{"compound": "NaZn2In2", "space_group": "I4/mmm", "method": "DFT-PBE", "density of states within about 0.2 eV of the Fermi energy [states/eV per atom]": 0.325}